Relaxed structures from a DFT study of these cases:
- a regular Si-Si bond with added 2 Cl near the interface of nitrided SiO2 on Si(001)
- a regular Si-Si bond near the interface of nitrided SiO2 on Si(001)

They can include metastable forms and reference structures, such as a clean host or a free molecule. Learned potentials proposed many of the starting structures, and made any amorphous part.

A periodic cell (Cl2H5N9O79Si169), relaxed in r2SCAN:
264
Lattice="12.1738 0 0 0 12.1738 0 0.1774 0.0424 29.7856" pbc="T T T"
O 0.758 5.785 0.132
O 4.87 9.867 0.176
O 7.227 2.611 0.296
Si 10.71 11.738 0.345
Si 1.618 0.303 0.37
Si 8.778 3.062 0.548
Si 4.046 5.403 0.54
O 1.304 3.426 0.632
Si 10.787 7.898 0.597
Si 6.369 10.38 0.614
Si 5.794 1.929 0.656
Si 8.507 7.009 0.723
Si 3.424 9.294 0.725
Si 0.09 6.357 1.56
Si 9.804 1.28 1.734
Si 1.424 2.229 1.742
Si 10.956 9.892 1.815
Si 4.87 3.685 1.888
Si 8.63 4.979 1.879
Si 3.772 7.306 1.871
Si 7.363 8.657 1.898
Si 6.117 0.057 1.998
Si 2.426 10.953 1.966
Si 11.655 1.867 3.095
Si 10.574 5.46 3.09
Si 1.854 6.776 3.12
Si 8.039 0.637 3.213
Si 3.095 2.996 3.236
Si 6.753 4.343 3.186
Si 5.572 7.936 3.237
Si 9.175 9.303 3.245
Si 0.606 10.323 3.248
Si 4.251 11.662 3.291
Si 9.87 7.348 4.445
Si 0.048 0.052 4.522
Si 7.395 2.498 4.524
Si 11.071 3.671 4.52
Si 2.445 4.904 4.477
Si 6.164 6.123 4.593
Si 1.266 8.527 4.583
Si 4.911 9.781 4.559
Si 3.717 1.275 4.67
Si 8.587 11.05 4.656
Si 1.853 0.659 5.932
Si 5.589 1.883 5.934
Si 9.221 3.104 5.884
Si 0.678 4.303 5.906
Si 4.284 5.508 5.87
Si 8.039 6.745 5.865
Si 11.617 7.941 5.917
Si 3.101 9.16 5.92
Si 6.728 10.406 5.935
Si 10.441 11.64 5.949
Si 7.382 8.56 7.245
Si 6.147 0.053 7.302
Si 9.817 1.293 7.279
Si 1.278 2.497 7.284
Si 4.932 3.708 7.259
Si 8.616 4.932 7.257
Si 0.063 6.123 7.274
Si 3.706 7.323 7.262
Si 11.037 9.784 7.274
Si 2.495 11.003 7.258
Si 7.995 0.652 8.625
Si 11.633 1.9 8.646
Si 3.116 3.09 8.633
Si 6.762 4.332 8.605
Si 10.423 5.539 8.644
Si 1.889 6.731 8.641
Si 5.543 7.94 8.607
Si 9.195 9.18 8.617
Si 0.696 10.401 8.621
Si 4.303 11.619 8.64
Si 7.376 2.49 9.948
Si 0.077 0.054 9.974
Si 3.682 1.266 10.006
Si 11.042 3.726 10.003
Si 2.538 4.916 10.011
Si 6.157 6.14 9.998
Si 9.803 7.369 9.999
Si 1.304 8.586 9.973
Si 4.91 9.768 9.97
Si 8.591 10.994 9.983
Si 5.548 1.871 11.293
Si 9.195 3.112 11.312
Si 11.641 8.048 11.313
Si 6.745 10.356 11.306
Si 10.435 11.608 11.318
Si 1.858 0.653 11.395
Si 0.709 4.311 11.359
Si 4.35 5.559 11.404
Si 7.978 6.734 11.364
Si 3.096 9.174 11.38
Si 9.805 1.271 12.62
Si 0.16 6.234 12.592
Si 6.096 12.184 12.612
Si 5.02 3.689 12.682
Si 8.613 4.901 12.719
Si 7.341 8.552 12.711
Si 11.007 9.829 12.744
Si 1.278 2.493 12.776
Si 3.745 7.402 12.805
Si 2.41 10.971 12.761
Si 7.957 0.613 13.871
Si 10.534 5.623 13.885
Si 3.22 3.065 14.029
Si 9.158 9.184 14.042
Si 4.294 11.552 14.012
Si 11.547 1.842 14.106
Si 6.819 4.245 14.13
Si 1.865 6.8 14.112
Si 5.591 7.984 14.194
Si 0.582 10.424 14.221
Si 11.353 3.905 15.241
Si 2.649 4.93 15.324
Si 9.828 7.336 15.321
Si 8.444 11.026 15.309
Si 3.78 1.198 15.364
Si 7.468 2.326 15.352
Si 6.212 6.056 15.502
Si 4.948 9.882 15.549
Si 12.082 0.088 15.619
Si 1.166 8.56 15.591
Si 5.783 1.258 16.627
Cl 9.777 4.456 16.621
Si 1.868 0.936 16.724
Si 1.063 3.961 16.675
Si 4.231 5.879 16.748
Si 7.985 6.97 16.698
Si 3.164 8.924 16.795
Si 6.58 11.171 16.765
Si 9.955 11.982 16.77
Si 11.384 8.054 16.896
O 3.706 7.398 17.028
O 7.272 8.463 17.032
H 10.796 9.421 16.967
Si 9.142 2.109 17.063
O 1.615 2.498 17.177
H 5.578 1.852 17.975
O 0.756 4.89 17.969
O 2.268 12.184 18.02
Cl 11.055 2.177 18.199
O 8.26 2.897 18.218
O 4.215 5.215 18.245
N 9.853 11.189 18.337
N 2.973 9.528 18.434
O 0.365 10.475 18.427
N 7.106 10.708 18.442
Si 6.98 8.994 18.551
Si 1.908 10.823 18.831
Si 8.377 6.556 19.001
O 5.487 8.608 18.994
Si 11.159 7.398 19.266
Si 11.152 10.51 19.271
Si 8.393 11.512 19.257
O 7.199 5.528 19.424
O 8.004 8.111 19.474
Si 0.818 5.171 19.562
Si 4.002 8.739 19.598
O 8.06 0.891 19.665
N 9.919 6.122 19.673
Si 8.1 2.516 19.771
Si 3.756 5.626 19.756
O 0.395 6.734 19.758
O 3.555 7.222 19.955
O 2.323 4.935 20.103
N 10.957 8.938 20.1
O 6.686 3.121 20.313
O 11.856 4.285 20.304
O 1.951 11.06 20.428
O 11.279 11.641 20.445
Si 6.494 4.707 20.629
Si 10.319 4.707 20.699
O 4.922 5.056 20.724
O 8.752 10.924 20.736
N 9.31 3.217 20.838
O 4.04 9.643 20.949
Si 10.056 11.567 21.509
Si 2.921 10.6 21.639
Si 10.769 8.934 21.845
O 7.35 5.157 21.933
O 9.749 0.79 22.17
O 10.456 5.262 22.24
O 9.463 8.113 22.323
O 3.501 11.958 22.294
Si 9.323 2.329 22.364
O 10.543 10.413 22.505
O 12.093 8.406 22.621
O 2.178 9.731 22.769
O 5.864 0.516 23.116
O 7.872 2.252 23.123
O 10.457 2.927 23.333
Si 7.048 5.701 23.42
Si 11.008 4.434 23.521
O 5.457 5.523 23.5
Si 4.318 0.328 23.564
O 0.444 4.433 23.585
O 7.4 7.267 23.628
Si 0.983 9.098 23.634
Si 8.749 8.162 23.788
Si 6.992 1.232 24.04
O 2.905 5.251 24.017
O 3.861 1.782 24.159
O 8.424 9.665 24.324
O 7.808 4.804 24.537
O 7.919 0.075 24.63
O 1.498 7.927 24.621
O 0.383 10.259 24.577
Si 1.575 4.642 24.708
Si 4.374 5.437 24.663
H 9.633 7.514 24.749
O 4.146 11.402 24.743
O 10.395 4.986 24.908
O 10.312 11.47 25.101
Si 8.76 11.003 25.183
O 6.178 1.958 25.28
Si 4.621 2.465 25.451
O 1.877 3.297 25.546
O 4.656 4.086 25.514
O 4.526 6.794 25.529
Si 8.988 4.636 25.639
Si 11.687 10.927 25.746
O 1.079 5.652 25.847
O 5.371 9.399 25.89
Si 0.927 7.229 25.965
Si 4.357 10.654 26.143
O 11.531 7.476 26.22
O 9.038 3.136 26.25
Si 5.285 7.875 26.472
O 0.384 12.067 26.488
O 2.981 9.992 26.712
O 8.398 10.75 26.734
O 8.748 5.659 26.847
O 6.767 7.372 26.795
N 3.76 2.048 26.904
O 11.277 9.906 26.926
Si 2.283 2.945 27.076
O 1.733 7.743 27.254
O 9.244 8.201 27.271
Si 10.84 8.421 27.328
O 4.848 11.749 27.251
O 10.796 1.481 27.465
Si 8.173 7.013 27.485
Si 9.396 2.264 27.578
O 1.144 2.045 27.747
Si 2.885 8.734 27.741
Si 12.249 0.854 27.761
H 7.269 1.341 27.775
O 4.328 7.977 27.782
N 8.235 1.049 27.855
Si 4.208 0.851 28.048
O 2.342 4.266 28.04
Si 8.452 11.553 28.136
O 9.552 3.315 28.823
O 11.38 8.103 28.804
O 9.866 11.337 28.921
O 2.948 0.419 28.972
O 5.351 1.487 29.004
O 7.295 10.862 29.029
O 7.95 6.791 29.057
H 5.13 5.649 29.165
O 2.568 9.197 29.243
N 0.217 0.119 29.346
Si 2.102 4.719 29.597

A periodic cell (Cl2H5N9O79Si169, charge -2), relaxed in r2SCAN:
264
Lattice="12.1738 0 0 0 12.1738 0 0.1774 0.0424 29.7856" pbc="T T T"
O 0.763 5.776 0.13
O 4.865 9.855 0.158
O 7.223 2.603 0.285
Si 1.619 0.292 0.385
Si 10.703 11.727 0.357
Si 8.771 3.055 0.57
O 1.305 3.405 0.627
Si 4.05 5.384 0.554
Si 10.783 7.876 0.599
Si 6.363 10.364 0.62
Si 5.796 1.919 0.671
Si 8.505 7.004 0.741
Si 3.425 9.283 0.735
Si 0.084 6.336 1.567
Si 9.8 1.267 1.744
Si 1.426 2.214 1.751
Si 10.957 9.87 1.806
Si 4.87 3.666 1.905
Si 8.625 4.97 1.889
Si 3.774 7.291 1.873
Si 7.358 8.647 1.91
Si 6.12 0.04 2.001
Si 2.43 10.938 1.975
Si 11.66 1.844 3.098
Si 10.575 5.444 3.091
Si 1.854 6.748 3.118
Si 8.041 0.615 3.219
Si 3.093 2.974 3.247
Si 6.756 4.321 3.198
Si 5.572 7.915 3.244
Si 9.186 9.275 3.243
Si 0.606 10.298 3.244
Si 4.258 11.639 3.297
Si 9.876 7.32 4.443
Si 0.053 0.027 4.52
Si 7.398 2.473 4.531
Si 11.07 3.651 4.52
Si 2.454 4.883 4.484
Si 6.166 6.103 4.603
Si 1.272 8.5 4.579
Si 4.917 9.757 4.567
Si 3.718 1.248 4.68
Si 8.6 11.021 4.654
Si 1.857 0.621 5.943
Si 5.591 1.855 5.94
Si 9.227 3.076 5.889
Si 0.684 4.273 5.905
Si 4.294 5.482 5.884
Si 8.045 6.714 5.867
Si 11.624 7.909 5.912
Si 3.107 9.129 5.923
Si 6.747 10.371 5.932
Si 10.449 11.609 5.954
Si 7.393 8.521 7.24
Si 6.17 0.018 7.286
Si 9.828 1.263 7.28
Si 1.291 2.468 7.284
Si 4.941 3.68 7.264
Si 8.621 4.901 7.255
Si 0.072 6.094 7.272
Si 3.72 7.3 7.267
Si 11.045 9.745 7.272
Si 2.501 10.96 7.269
Si 8.008 0.62 8.627
Si 11.647 1.864 8.645
Si 3.127 3.06 8.637
Si 6.776 4.294 8.608
Si 10.433 5.503 8.638
Si 1.902 6.692 8.641
Si 5.565 7.908 8.605
Si 9.207 9.131 8.613
Si 0.701 10.337 8.634
Si 4.335 11.573 8.617
Si 3.738 1.222 9.973
Si 7.405 2.458 9.96
Si 11.058 3.694 9.998
Si 2.541 4.889 10.024
Si 6.169 6.104 9.998
Si 9.814 7.323 10.004
Si 1.303 8.518 10.005
Si 4.94 9.735 9.971
Si 8.603 10.949 9.97
Si 0.098 12.183 9.959
Si 1.925 0.587 11.327
Si 5.577 1.843 11.3
Si 9.225 3.082 11.322
Si 6.765 10.344 11.319
Si 10.449 11.552 11.289
Si 0.714 4.264 11.366
Si 4.365 5.523 11.405
Si 7.983 6.689 11.364
Si 11.642 7.941 11.36
Si 3.135 9.11 11.365
Si 9.885 1.23 12.588
Si 6.168 12.19 12.644
Si 1.364 2.405 12.688
Si 5.049 3.669 12.683
Si 8.621 4.872 12.735
Si 0.09 6.112 12.695
Si 7.332 8.512 12.69
Si 11.026 9.774 12.725
Si 2.479 10.919 12.707
Si 3.754 7.35 12.815
Si 8.044 0.698 13.897
Si 11.702 1.737 13.99
Si 3.238 3.035 13.995
Si 9.147 9.162 14.007
Si 4.329 11.537 13.997
Si 6.833 4.232 14.146
Si 10.479 5.453 14.054
Si 1.866 6.714 14.116
Si 0.664 10.324 14.146
Si 5.601 7.952 14.21
Si 3.817 1.196 15.335
Si 11.165 3.558 15.318
Si 2.606 4.843 15.336
Si 9.778 7.326 15.341
Si 8.452 11.053 15.253
Si 7.56 2.383 15.448
Si 6.222 6.036 15.547
Si 4.961 9.873 15.544
Si 12.229 12.164 15.495
Si 1.192 8.489 15.575
Si 5.81 1.31 16.594
Si 0.97 3.84 16.636
H 10.902 9.624 16.621
Si 10.302 11.287 16.564
Si 1.918 0.881 16.678
Si 6.587 11.239 16.691
Si 9.423 3.096 16.836
Si 4.204 5.821 16.752
Si 7.965 7.032 16.78
Si 3.178 8.882 16.791
Si 11.362 8.103 16.863
O 3.725 7.36 17.042
O 7.25 8.541 17.04
O 1.553 2.395 17.186
Cl 10.234 5.163 17.312
H 5.566 1.832 17.968
Cl 10.801 1.924 18.035
O 0.885 4.796 17.96
O 2.321 12.138 17.988
O 8.379 3.399 18.13
O 4.193 5.183 18.269
N 9.919 11.14 18.261
N 2.967 9.489 18.438
O 0.381 10.468 18.428
N 7.131 10.837 18.366
Si 6.99 9.136 18.537
Si 1.932 10.802 18.809
O 5.507 8.741 19.004
Si 8.342 6.738 19.1
Si 8.452 11.668 19.079
O 8.168 1.095 19.321
Si 11.124 7.494 19.281
Si 11.182 10.547 19.288
Si 0.813 5.213 19.505
O 8.014 8.32 19.513
Si 8.191 2.713 19.566
O 7.121 5.776 19.561
O 0.386 6.788 19.629
Si 4.024 8.754 19.602
Si 3.753 5.62 19.774
N 9.859 6.34 19.863
O 3.645 7.226 19.972
N 10.973 9.019 20.142
O 6.745 3.217 20.156
O 2.288 5.018 20.153
O 11.805 4.394 20.258
O 1.952 11.067 20.41
O 11.288 11.728 20.411
Si 6.482 4.749 20.629
O 8.723 11.152 20.61
Si 10.298 4.845 20.721
N 9.307 3.344 20.795
O 4.891 5.006 20.757
O 4.025 9.647 20.968
Si 10.027 11.689 21.434
Si 2.898 10.602 21.632
Si 10.704 9.025 21.858
O 7.319 5.089 21.986
O 9.746 0.914 22.093
Si 9.26 2.431 22.297
O 10.473 5.336 22.284
O 9.398 8.2 22.324
O 3.466 11.958 22.308
O 10.442 10.524 22.456
O 11.999 8.485 22.673
O 2.135 9.734 22.753
O 5.841 0.504 23.117
O 7.808 2.283 23.057
O 10.353 2.997 23.338
Si 7.026 5.693 23.445
Si 10.976 4.466 23.548
O 5.432 5.545 23.524
Si 4.297 0.32 23.572
O 0.412 4.405 23.618
O 7.382 7.263 23.633
Si 0.947 9.13 23.644
Si 8.708 8.192 23.793
Si 6.977 1.254 24.006
O 2.878 5.25 24.027
O 3.842 1.774 24.169
O 8.373 9.689 24.341
O 7.934 0.119 24.596
O 7.784 4.814 24.578
O 1.461 7.941 24.612
O 0.388 10.303 24.594
Si 1.552 4.638 24.726
Si 4.345 5.439 24.677
H 9.614 7.548 24.737
O 4.132 11.391 24.748
O 10.38 5.014 24.945
O 10.299 11.474 25.104
Si 8.74 11.034 25.178
O 6.168 1.972 25.257
Si 4.609 2.462 25.455
O 4.633 4.085 25.519
O 1.868 3.299 25.565
O 4.487 6.793 25.55
Si 8.974 4.646 25.67
Si 11.671 10.943 25.764
O 1.061 5.663 25.852
O 5.352 9.391 25.9
Si 0.9 7.241 25.962
O 11.505 7.485 26.21
Si 4.346 10.652 26.154
O 9.03 3.145 26.273
Si 5.261 7.868 26.488
O 0.367 12.078 26.507
O 2.97 9.997 26.726
O 8.373 10.785 26.727
O 6.743 7.36 26.801
N 3.758 2.043 26.911
O 8.734 5.665 26.88
O 11.26 9.907 26.927
Si 2.283 2.943 27.094
O 1.71 7.761 27.246
O 4.848 11.75 27.249
O 9.216 8.214 27.263
Si 10.815 8.422 27.33
O 10.792 1.493 27.475
Si 8.152 7.023 27.504
Si 9.39 2.271 27.602
Si 12.24 0.859 27.786
H 7.263 1.357 27.835
O 1.14 2.047 27.759
O 4.305 7.973 27.794
Si 2.865 8.737 27.755
N 8.228 1.056 27.872
O 2.348 4.266 28.047
Si 4.206 0.846 28.059
Si 8.445 11.559 28.148
O 9.55 3.32 28.842
O 11.36 8.082 28.793
O 9.866 11.339 28.913
O 2.941 0.406 28.969
O 5.349 1.481 29.01
O 7.293 10.85 29.03
O 7.928 6.813 29.072
H 5.125 5.614 29.167
O 2.553 9.192 29.256
N 0.212 0.115 29.355
Si 2.107 4.709 29.613

A periodic cell (Cl2H5N9O79Si169, charge -1, net moment 1 μB), relaxed in r2SCAN:
264
Lattice="12.1738 0 0 0 12.1738 0 0.1774 0.0424 29.7856" pbc="T T T"
O 0.763 5.778 0.132
O 4.87 9.853 0.172
O 7.226 2.601 0.304
Si 1.621 0.293 0.381
Si 10.705 11.729 0.352
Si 8.775 3.056 0.565
O 1.308 3.418 0.643
Si 4.054 5.387 0.551
Si 10.786 7.884 0.601
Si 6.368 10.368 0.618
Si 5.795 1.916 0.667
Si 8.504 7.002 0.736
Si 3.425 9.281 0.731
Si 0.092 6.342 1.563
Si 9.805 1.268 1.742
Si 1.429 2.216 1.751
Si 10.962 9.877 1.812
Si 4.872 3.667 1.9
Si 8.63 4.97 1.89
Si 3.777 7.292 1.875
Si 7.366 8.649 1.907
Si 6.121 0.041 2.004
Si 2.433 10.939 1.973
Si 11.663 1.844 3.101
Si 10.582 5.438 3.09
Si 1.861 6.754 3.122
Si 8.045 0.616 3.219
Si 3.099 2.973 3.249
Si 6.757 4.322 3.195
Si 5.578 7.917 3.242
Si 9.188 9.282 3.246
Si 0.613 10.301 3.249
Si 4.259 11.642 3.298
Si 9.883 7.324 4.442
Si 0.058 0.028 4.527
Si 7.402 2.475 4.53
Si 11.08 3.649 4.523
Si 2.454 4.884 4.485
Si 6.171 6.103 4.596
Si 1.277 8.504 4.583
Si 4.922 9.759 4.564
Si 3.724 1.248 4.681
Si 8.605 11.026 4.656
Si 1.863 0.624 5.945
Si 5.598 1.856 5.939
Si 9.232 3.075 5.886
Si 0.69 4.275 5.911
Si 4.297 5.486 5.878
Si 8.053 6.712 5.859
Si 11.63 7.911 5.915
Si 3.113 9.132 5.921
Si 6.752 10.373 5.929
Si 10.455 11.61 5.955
Si 7.403 8.523 7.238
Si 6.176 0.019 7.29
Si 9.833 1.264 7.281
Si 1.294 2.469 7.29
Si 4.944 3.683 7.263
Si 8.63 4.902 7.255
Si 0.076 6.096 7.276
Si 3.721 7.302 7.269
Si 11.051 9.748 7.276
Si 2.506 10.962 7.269
Si 8.013 0.62 8.628
Si 11.65 1.866 8.647
Si 3.132 3.062 8.64
Si 6.78 4.298 8.606
Si 10.438 5.504 8.641
Si 1.906 6.697 8.643
Si 5.571 7.91 8.604
Si 9.211 9.135 8.615
Si 0.707 10.339 8.635
Si 4.34 11.576 8.618
Si 3.743 1.223 9.973
Si 7.406 2.46 9.954
Si 11.061 3.696 10.001
Si 2.545 4.891 10.022
Si 6.172 6.106 9.994
Si 9.815 7.326 10.004
Si 1.305 8.521 10.007
Si 4.946 9.739 9.967
Si 8.608 10.95 9.972
Si 0.101 12.184 9.959
Si 1.928 0.59 11.327
Si 5.58 1.846 11.299
Si 9.224 3.087 11.319
Si 6.769 10.346 11.321
Si 10.454 11.553 11.292
Si 0.719 4.27 11.369
Si 4.368 5.526 11.403
Si 7.987 6.695 11.362
Si 11.643 7.944 11.361
Si 3.139 9.112 11.364
Si 6.17 0.019 12.647
Si 9.884 1.233 12.583
Si 1.369 2.41 12.684
Si 5.047 3.67 12.685
Si 8.622 4.877 12.731
Si 0.092 6.116 12.697
Si 7.337 8.516 12.697
Si 11.027 9.776 12.729
Si 2.481 10.922 12.706
Si 3.755 7.353 12.817
Si 8.047 0.701 13.896
Si 11.703 1.744 13.975
Si 3.236 3.041 13.997
Si 9.149 9.165 14.014
Si 4.328 11.543 13.998
Si 6.83 4.242 14.142
Si 10.477 5.46 14.051
Si 1.867 6.722 14.117
Si 0.667 10.329 14.144
Si 5.6 7.957 14.211
Si 3.81 1.199 15.338
Si 11.153 3.557 15.307
Si 2.599 4.848 15.336
Si 9.782 7.328 15.348
Si 8.45 11.058 15.256
Si 7.545 2.391 15.436
Si 6.22 6.043 15.547
Si 4.958 9.877 15.543
Si 12.218 12.17 15.488
Si 1.187 8.493 15.579
Si 5.801 1.313 16.595
Si 0.954 3.848 16.631
H 10.894 9.64 16.572
Si 10.314 11.243 16.569
Si 1.906 0.882 16.676
Si 6.583 11.238 16.694
Si 9.409 3.098 16.837
Si 4.2 5.824 16.75
Si 7.963 7.037 16.784
Si 3.175 8.886 16.793
Si 11.373 8.08 16.872
O 3.723 7.364 17.032
O 7.244 8.544 17.036
O 1.538 2.4 17.17
Cl 10.177 5.14 17.297
H 5.568 1.842 17.966
Cl 10.78 1.903 18.003
O 0.86 4.805 17.951
O 2.308 12.137 17.981
O 8.354 3.369 18.125
O 4.193 5.184 18.263
N 9.913 11.125 18.265
N 2.963 9.49 18.435
O 0.374 10.464 18.428
N 7.125 10.835 18.365
Si 6.983 9.133 18.538
Si 1.924 10.802 18.811
O 5.499 8.737 18.998
Si 8.339 6.736 19.102
Si 8.45 11.657 19.087
O 8.162 1.082 19.327
Si 11.13 7.489 19.287
Si 11.178 10.538 19.294
Si 0.809 5.207 19.504
O 8.007 8.318 19.513
Si 8.179 2.701 19.571
O 7.125 5.764 19.556
O 0.388 6.782 19.642
Si 4.017 8.752 19.603
Si 3.75 5.617 19.77
N 9.861 6.333 19.852
O 3.635 7.223 19.964
O 2.287 5.004 20.139
N 10.974 9.011 20.148
O 6.735 3.209 20.163
O 11.799 4.382 20.247
O 1.95 11.068 20.409
O 11.281 11.723 20.412
Si 6.479 4.745 20.629
O 8.721 11.139 20.616
Si 10.295 4.836 20.716
N 9.302 3.336 20.79
O 4.889 5.008 20.753
O 4.019 9.644 20.967
Si 10.024 11.682 21.439
Si 2.895 10.602 21.633
Si 10.705 9.018 21.865
O 7.316 5.088 21.985
O 9.738 0.908 22.095
Si 9.257 2.427 22.297
O 10.473 5.331 22.275
O 9.398 8.194 22.328
O 3.466 11.956 22.308
O 10.444 10.518 22.462
O 11.998 8.478 22.682
O 2.131 9.734 22.753
O 5.84 0.502 23.119
O 7.806 2.284 23.058
O 10.352 2.994 23.334
Si 7.022 5.693 23.444
Si 10.976 4.463 23.542
O 5.428 5.543 23.524
Si 4.295 0.32 23.571
O 0.412 4.402 23.616
O 7.376 7.263 23.633
Si 0.948 9.127 23.648
Si 8.703 8.19 23.795
Si 6.976 1.254 24.007
O 2.875 5.248 24.031
O 3.841 1.774 24.169
O 8.371 9.688 24.342
O 7.935 0.121 24.6
O 7.78 4.816 24.58
O 1.465 7.94 24.618
O 0.389 10.299 24.601
Si 1.548 4.635 24.726
Si 4.343 5.437 24.679
H 9.603 7.546 24.744
O 4.128 11.392 24.75
O 10.379 5.016 24.937
O 10.299 11.473 25.11
Si 8.739 11.033 25.177
O 6.169 1.971 25.26
Si 4.61 2.462 25.453
O 4.63 4.083 25.522
O 1.862 3.296 25.568
O 4.487 6.788 25.557
Si 8.975 4.65 25.664
Si 11.672 10.942 25.766
O 1.055 5.659 25.854
O 5.351 9.389 25.9
Si 0.902 7.237 25.964
O 11.507 7.487 26.218
Si 4.344 10.649 26.152
O 9.034 3.148 26.27
Si 5.262 7.867 26.488
O 0.368 12.08 26.509
O 2.968 9.995 26.729
O 8.371 10.785 26.728
O 6.745 7.362 26.805
N 3.758 2.041 26.911
O 8.741 5.667 26.879
O 11.264 9.912 26.938
Si 2.284 2.941 27.093
O 1.713 7.752 27.252
O 9.219 8.217 27.277
Si 10.819 8.426 27.333
O 4.847 11.745 27.253
O 10.795 1.497 27.487
Si 8.155 7.023 27.501
Si 9.392 2.276 27.597
Si 12.244 0.862 27.785
H 7.266 1.356 27.798
O 1.147 2.046 27.772
O 4.309 7.975 27.798
Si 2.867 8.733 27.753
N 8.231 1.061 27.873
Si 4.208 0.844 28.055
O 2.35 4.264 28.051
Si 8.445 11.563 28.143
O 9.548 3.325 28.841
O 11.364 8.088 28.801
O 9.863 11.34 28.918
O 2.948 0.407 28.976
O 5.352 1.478 29.01
O 7.295 10.858 29.033
O 7.931 6.806 29.072
H 5.135 5.622 29.171
O 2.554 9.189 29.257
N 0.215 0.115 29.359
Si 2.109 4.711 29.61
